Computed values

Formula & Space group & System & Functional & Remark & Result \\
\hline
trigonal YOF & - & $\mathrm{W_{i}}$ center & r2SCAN with HSE06 band edges & further charges may be stable & transition level (6+/4+) above E$_{v}$ 1.59 eV; transition level (6+/4+) below E$_{c}$ 5.05 eV; transition level (4+/3+) above E$_{v}$ 2.34 eV; transition level (4+/3+) below E$_{c}$ 4.30 eV; triple donor level (3+/2+) above E$_{v}$ 2.61 eV; triple donor level (3+/2+) below E$_{c}$ 4.04 eV \\
Sc$_{4}$C$_{3}$ & I$\bar{4}$3d & $\mathrm{H_{i}}$ center & HSE06 hybrid DFT & - & transition level (1+/1−) above E$_{v}$ 0.43 eV; transition level (1+/1−) below E$_{c}$ 0.58 eV \\
ZnInGaO$_{4}$ & R3m & $\mathrm{Cr_{Zn}}$ center & HSE06 hybrid DFT & further charges may be stable & triple donor level (3+/2+) above E$_{v}$ 0.36 eV; triple donor level (3+/2+) below E$_{c}$ 2.67 eV; double donor level (2+/1+) above E$_{v}$ 1.95 eV; double donor level (2+/1+) below E$_{c}$ 1.08 eV \\
Ca(OH)Cl & P6$_{3}$mc & $\mathrm{S_{Cl}}$ center & r2SCAN with HSE06 band edges & further charges may be stable & transition level (3+/1+) above E$_{v}$ 1.17 eV; transition level (3+/1+) below E$_{c}$ 5.72 eV \\
theta-Al$_{2}$O$_{3}$ & C2/m & ($\mathrm{Va_{O}}$ + $\mathrm{Hf_{Al}}$) complex & HSE06 hybrid DFT & at or just beyond a band edge in HSE06 & transition level (1−/3−) above E$_{v}$ 6.72 eV; transition level (1−/3−) below E$_{c}$ -0.15 eV \\
SrMgGe & Pnma & V on Mg's site & HSE06 hybrid DFT & - & acceptor level (0/1−) above E$_{v}$ 0.37 eV; acceptor level (0/1−) below E$_{c}$ 0.03 eV \\
B1 PbTe & - & $\mathrm{F_{Te}}$ center & HSE06 hybrid DFT & - & transition level (1+/1−) above E$_{v}$ 0.96 eV; transition level (1+/1−) below E$_{c}$ 0.19 eV \\
diamond cubic Si & - & ($\mathrm{Sn_{Si}}$ + $\mathrm{Ga_{Si}}$) complex & HSE06 hybrid DFT & at or just beyond a band edge in HSE06 & donor level (1+/0) above E$_{v}$ -0.08 eV \\